{"compound": "Sr2CoTeO6", "space_group": "P21/c", "method": "HSE06", "atomic volume [Å³ per atom]": 12.6}